* Sr2Ca2Ru4SiGe3 [I4mm]: r2SCAN meta-GGA near-Fermi-level density of states (DOS, window half-width ≈ 0.4 eV) 0.389 states/eV per atom
* Lu6NbO12 (lutetium niobium oxide) [R-3]: MS-PBEl near-Fermi-level density of states (DOS, window half-width ≈ 0.4 eV) 0.487 states/eV per atom
* nickel disilicide [Fm-3m]: LDA (VWN) near-Fermi-level density of states (DOS, window half-width ≈ 0.4 eV) 0.273 states/eV per atom
* Ta2WN3 (tantalum tungsten nitride) [P-62c]: DFT (PBEsol) near-Fermi-level density of states (DOS, window half-width ≈ 0.4 eV) 0.381 states/eV per atom, G_H 140.9 GPa, aggregate Young's modulus Y (VRH) 370.6 GPa, elastic tensor component C11 483.2 GPa, elastic tensor component C12 273.2 GPa, elastic tensor component C13 216.2 GPa
* Sr-Ca-Mg-Ga compound SrCa3Mg6Ga2 [R3m]: rMS-RPBEl near-Fermi-level density of states (DOS, window half-width ≈ 0.4 eV) 0.614 states/eV per atom, mixing energy relative to Ca2Mg3Ga and Sr2Mg3Ga in the R-3m structure 2.276 meV/atom
* Ru-Ni-Ga compound Ru2NiGa3 [P4/mmm]: DFT (PBEsol) near-Fermi-level density of states (DOS, window half-width ≈ 0.4 eV) 0.602 states/eV per atom, highest Γ-point phonon frequency of the simulation cell 256.0 1/cm
* Sr-In-Bi compound SrInBi2 [C2/m]: r2SCAN meta-GGA near-Fermi-level density of states (DOS, window half-width ≈ 0.4 eV) 0.435 states/eV per atom
* Al2In2PAs3 [C2/m]: r2SCAN meta-GGA near-Fermi-level density of states (DOS, window half-width ≈ 0.4 eV) 0.389 states/eV per atom, highest Γ-point phonon frequency of the simulation cell 255.1 1/cm, mixing energy relative to In4PAs3 and Al4PAs3 in the C2/m structure 30.26 meV/atom
* Ta-V-W-Ru compound Ta5V3W2Ru2 [I4mm]: r2SCAN+SOC near-Fermi-level density of states (DOS, window half-width ≈ 0.4 eV) 0.624 states/eV per atom, mixing energy relative to Ta4WRu and V4WRu in the P4/mmm structure 46.35 meV/atom
* Ta-Nb-Mo compound Ta4Nb2Mo [Cmmm]: rSCAN near-Fermi-level density of states (DOS, window half-width ≈ 0.4 eV) 0.901 states/eV per atom
* WC-type vanadium mononitride: DFT (PBEsol) near-Fermi-level density of states (DOS, window half-width ≈ 0.4 eV) 0.244 states/eV per atom, G_H 279.7 GPa, aggregate Young's modulus Y (VRH) 667.6 GPa, elastic tensor component C11 668.8 GPa, elastic tensor component C12 207.7 GPa, elastic tensor component C13 145.4 GPa [measured: VN (NaCl type, Fm-3m): shear modulus 142 GPa, Young's modulus 357 GPa]
* Mo-Ru-Ni compound MoRuNi2 [C2/m]: r2SCAN meta-GGA near-Fermi-level density of states (DOS, window half-width ≈ 0.4 eV) 0.898 states/eV per atom, highest Γ-point phonon frequency of the simulation cell 252.3 1/cm
* GaAlNAs [Pmn21]: HSE06 hybrid DFT near-Fermi-level density of states (DOS, window half-width ≈ 0.4 eV) 0.029 states/eV per atom
* CaMgGe3 [Pmn21]: r2SCAN meta-GGA near-Fermi-level density of states (DOS, window half-width ≈ 0.4 eV) 0.192 states/eV per atom, highest Γ-point phonon frequency of the simulation cell 312.2 1/cm
* Hf2Zr2S5Te3 [Pm]: vdW-DF-cx near-Fermi-level density of states (DOS, window half-width ≈ 0.4 eV) 0.182 states/eV per atom
* D1a WNi4: r2SCAN meta-GGA near-Fermi-level density of states (DOS, window half-width ≈ 0.4 eV) 0.966 states/eV per atom, highest Γ-point phonon frequency of the simulation cell 270.4 1/cm
* Hf3V3C2N4 [P3m1]: DFT-LDA near-Fermi-level density of states (DOS, window half-width ≈ 0.4 eV) 0.545 states/eV per atom
* Nb-Co-Rh compound Nb10CoRh [C2/m], +1.5% biaxial strain in the (100) plane: rVV10 near-Fermi-level density of states (DOS, window half-width ≈ 0.4 eV) 0.951 states/eV per atom
* Ge3Bi2Se2Te4 [R3m]: LDA+SOC near-Fermi-level density of states (DOS, window half-width ≈ 0.4 eV) 0.240 states/eV per atom
* WIn2PO8 [Cmmm]: r2SCAN meta-GGA near-Fermi-level density of states (DOS, window half-width ≈ 0.4 eV) 0.208 states/eV per atom
* Zr-Ag-Au-In compound Zr8AgAuIn2 [C2/m], +3% biaxial strain in the (001) plane: r2SCAN+SOC near-Fermi-level density of states (DOS, window half-width ≈ 0.4 eV) 0.956 states/eV per atom, average in-plane stress (tensile positive) 0.677 GPa
* Ni-Au-Pd compound Ni5AuPd2 [Cmmm]: vdW-DF-cx near-Fermi-level density of states (DOS, window half-width ≈ 0.4 eV) 1.511 states/eV per atom, spin polarisation of the electronic states near the Fermi level -62.97 %, largest on-site spin moment 0.755 μB
* Ti-Ni-Pd compound Ti2Ni5Pd [C222]: r2SCAN meta-GGA near-Fermi-level density of states (DOS, window half-width ≈ 0.4 eV) 0.890 states/eV per atom, highest Γ-point phonon frequency of the simulation cell 277.9 1/cm, mixing energy relative to TiPd3 and TiNi3 in the I4/mmm structure 31.59 meV/atom
* W2InGaO8 (tungsten indium gallium oxide) [Imm2], at 1.5 GPa: r2SCAN meta-GGA near-Fermi-level density of states (DOS, window half-width ≈ 0.4 eV) 0.440 states/eV per atom
* FeNiCo2Ge8 (iron nickel cobalt germanide) [Immm]: DFT (PBEsol) near-Fermi-level density of states (DOS, window half-width ≈ 0.4 eV) 0.491 states/eV per atom, G_H 48.96 GPa, aggregate Young's modulus Y (VRH) 129.1 GPa, highest Γ-point phonon frequency of the simulation cell 357.2 1/cm, Poisson's ratio ν_H in the Hill approximation 0.319, polycrystalline longitudinal sound velocity 5.185 km/s
* La-Pt-Al compound LaPt3Al2 [P6/mmm]: r2SCAN meta-GGA near-Fermi-level density of states (DOS, window half-width ≈ 0.4 eV) 0.404 states/eV per atom
* niobium diselenide [P63/mmc]: r2SCAN+rVV10 near-Fermi-level density of states (DOS, window half-width ≈ 0.4 eV) 0.606 states/eV per atom
* NbSnO4 (niobium tin oxide) [P213]: HSE06 hybrid DFT near-Fermi-level density of states (DOS, window half-width ≈ 0.4 eV) 0.148 states/eV per atom
* Mn-Fe-Pb compound Mn2FePb [P4/mmm]: HSE06 hybrid DFT near-Fermi-level density of states (DOS, window half-width ≈ 0.4 eV) 0.279 states/eV per atom, spin polarisation of the electronic states near the Fermi level -4.37 %, largest on-site spin moment 4.392 μB
* Zn7S2Se2Te3 [C2/m]: r2SCAN meta-GGA near-Fermi-level density of states (DOS, window half-width ≈ 0.4 eV) 0.172 states/eV per atom
* γ-titanium aluminide [P4/mmm]: r2SCAN meta-GGA near-Fermi-level density of states (DOS, window half-width ≈ 0.4 eV) 0.812 states/eV per atom
* GeTiS2Se2 [P3m1]: r2SCAN+rVV10 near-Fermi-level density of states (DOS, window half-width ≈ 0.4 eV) 0.202 states/eV per atom